DFT (r2SCAN) run on Rh2ScYTe2 (P-4m2, No. 115) finished: excess enthalpy over a mechanical mixture of F-43m ScRhTe and F-43m YRhTe = 9.689 meV per atom